With r²SCAN, we obtain for AgGaP2S6 (space group C2) (remark: doubtful: it includes the strain energy of another functional's geometry) a formation enthalpy of -0.4 eV atom⁻¹.

With HSE, we obtain for Mg3SbAs5 (space group Cc) (remark: doubtful: it includes the strain energy of another functional's geometry) a formation enthalpy of -0.3 eV atom⁻¹.

Calculations on Mg8Cu5AuGe2 (space group C2/m) with PET-OMat-S (machine-learned potential) yield a formation enthalpy of -0.2 eV atom⁻¹.

Calculations on Ga2CrAlO6 (space group R3) with r²SCAN yield a formation enthalpy of -2.5 eV atom⁻¹.

Calculations on Ca2LaBiO6 (space group R-3) with r²SCAN yield a formation enthalpy of -2.6 eV atom⁻¹.

With HSE, we obtain for Sc4N2Se3 (space group C2/m) a formation enthalpy of -1.9 eV atom⁻¹.

Calculations on MgPt4Ni4 (space group I4/mmm) with vdW-DF2 yield a formation enthalpy of -0.2 eV atom⁻¹.

Calculations on Rb2K2CdP2 (space group R-3m) with MACE-MPA-0 (machine-learned potential) yield a formation enthalpy of -0.3 eV atom⁻¹.

With WC, we obtain for In5AlN4P2 (space group P3m1) (remark: doubtful: it includes the strain energy of another functional's geometry) a formation enthalpy of -0.1 eV atom⁻¹.

With r²SCAN, we obtain for ordered Hf0.5Zr1.5Au (space group P4mm) a formation enthalpy of -0.5 eV atom⁻¹.

With r2SCAN+D3(BJ)+SOC, we obtain for Mo2Ru4CuAl (space group R-3m) (remark: doubtful: it includes the strain energy of another functional's geometry) a formation enthalpy of -0.2 eV atom⁻¹.

Calculations on L10 CoNi with GGA-PBEsol yield a formation enthalpy of 0.0 eV atom⁻¹.